First-principles data

bare Mo(110), reaction Al(iBu)3 → Al(iBu)2* + iBu* (Al(iBu)3 = triisobutylaluminium) at a full inhibitor layer of butanethiol (bound by BuSH → C4H9S* + ½ H2; 5.9 per nm²), 1.54 nm² cell, gas at 10 Pa by transition-state theory on rev-vdW-DF2//r²SCAN+rVV10 (remark: not checked against measurements; a surface atom is drawn up, over an unknown barrier; from a constrained structure, not a true saddle; its electronic state is in doubt; the final products' energy is unknown; the inhibitors move aside, over an unknown barrier; with estimated vibrations) → log10 of the net turnover frequency in s⁻¹ at 150 °C, neglecting competing reactions -96.6, log10 of the net turnover frequency in s⁻¹ at 250 °C, neglecting competing reactions -78.8, log10 of the net turnover frequency in s⁻¹ at 350 °C, neglecting competing reactions -66.7
clean Ru(0001), reaction RuO4 → RuO4* (between the inhibitors) at a full inhibitor layer of butanoic acid (bound by nPrCOOH → C4H7O2* + ½ H2; 6.3 per nm²), less one molecule per cell,, surface cell area 1.57 nm² by optB88-vdW//r²SCAN+rVV10 (remark: not checked against measurements; its electronic state is in doubt; the inhibitors move aside, over an unknown barrier) → adsorbed-product state energy with respect to the isolated reactants -4.08 eV
bare TiN(100), full inhibitor layer of p-toluidine (bound by toluidine → C7H8N* + ½ H2), 1.78 nm² cell, 5.6 molecules per nm² by r²SCAN+rVV10 → largest opening diameter after removal of the most weakly bound molecule 1.4 Å, projected vdW area of the molecules per unit surface area, overlaps counted once 1, diameter of the largest gap in the layer 0.0 Å, ⟨z_top⟩ of the adsorbed molecules relative to the surface 7.7 Å
amorphous HfO2 with 6.7 OH per nm², reaction [C6H6N]* + ZrCl4 → Cl* + [C6H6N]ZrCl3 at a full inhibitor layer of aniline (bound by aniline + OH* → C6H6N* + H2O; 4.2 per nm²), less one molecule per cell,, 1.19 nm² cell by optB88-vdW//r²SCAN+rVV10 (remark: not checked against measurements; one patch of a glass that a learned potential made) → reaction energy including product desorption, relative to the separated reactants 0.31 eV
bare W(110), reaction C3H9Si* → CH3* + C2H6Si* at a full inhibitor layer of chlorotrimethylsilane (bound by SiMe3Cl → SiC3H9* + Cl*; 2.0 per nm²), 1.48 nm² cell by transition-state theory on rev-vdW-DF2//r²SCAN+rVV10 (remark: r2SCAN+rVV10 missed its lab check on layers' densities and losses; with estimated vibrations) → forward activation energy from the Arrhenius equation at 250 °C 0.66 eV, log10 of the forward reaction rate constant in s⁻¹, T = 250 °C 6.8, log10 of the site-normalised forward rate (s⁻¹) at 250 °C, reverse step neglected 6.8
amorphous SiO2 film surface with an areal OH density of 4.1/nm², reaction O-H* + NiCp2 → O-Ni(C5H5)* + CpH (NiCp2 = bis(cyclopentadienyl)nickel), supercell area 1.45 nm², p_gas = 10 Pa by transition-state theory on optB88-vdW//r²SCAN+rVV10 (remark: r2SCAN+rVV10 missed its lab check on sticking probabilities; its electronic state is in doubt; one patch of a glass that a learned potential made; the adsorbed and transition states count from slightly different forms of the surface; the reference surface relaxed to a lower form; the slab has a lower form) → log10 of the net turnover frequency in s⁻¹ at 150 °C, neglecting competing reactions 0.6, log10 of the net turnover frequency in s⁻¹ at 250 °C, neglecting competing reactions 0.5, log10 of the net turnover frequency in s⁻¹ at 350 °C, neglecting competing reactions 0.5, log10 of the net turnover frequency in s⁻¹ at 450 °C, neglecting competing reactions 0.4
clean Cu(111), reaction [C8H17O3P]H* + Ru(EtCp)2 → [C8H17O3P]Ru(EtCp)* + EtCpH (Ru(EtCp)2 = bis(ethylcyclopentadienyl)ruthenium) at a full inhibitor layer of octylphosphonic acid (bound by OctPO3H2 → PC8H18O3* + ½ H2; 5.4 per nm²), less one molecule per cell,, surface cell area 1.48 nm² by optB88-vdW//r²SCAN+rVV10 (remark: not checked against measurements; from a constrained structure, not a true saddle; the reference layer relaxed to a lower form) → transition-state energy referenced to the reactants at infinite separation 6.84 eV, activation energy from the adsorbed state 7.49 eV
wz-CoO(0001) with 5.7 bridging OH nm⁻², as a model of the native oxide on cobalt, reaction O-[C6H11]* + MoO2Cl2 → O-MoOCl2(O[C6H11])* at a full inhibitor layer of 3-hexyne (bound by hexyne + H* → C6H11*; 2.8 per nm²), surface cell area 1.40 nm² by r²SCAN+rVV10 (remark: not checked against measurements; an unconfirmed saddle; its electronic state is in doubt) → transition-state energy referenced to the reactants at infinite separation 0.31 eV, activation energy from the adsorbed state 0.80 eV
amorphous Si3N4 with 4.3 NH2 and 4.3 NH per nm², reaction [C8H17O3P]H* + Hf(NMe2)4 → [C8H17O3P]Hf(NMe2)3* + HNMe2 (Hf(NMe2)4 = tetrakis(dimethylamido)hafnium) at a full inhibitor layer of octylphosphonic acid (bound by OctPO3H2 + NH2* → PC8H18O3* + NH3; 4.3 per nm²), less one molecule per cell,, 1.16 nm² cell by ωB97M-V//r²SCAN+rVV10 (remark: not checked against measurements; its edge-sharing tetrahedra may be unusually reactive; one patch of a glass that a learned potential made; the reference layer relaxed to a lower form; the slab has a lower form) → adsorbed-product state energy with respect to the isolated reactants -0.87 eV, reaction energy including product desorption, relative to the separated reactants -0.09 eV
clean Pt(111), tricarbonyl(trimethylenemethane)ruthenium adsorbed on a full inhibitor layer of 3-hexyne (bound by hexyne → C6H9* + ½ H2; 3.0 per nm²), surface cell area 1.67 nm² by optB88-vdW//r²SCAN+rVV10 (remark: not checked against measurements) → molecular ΔE_ads (negative for binding) -0.78 eV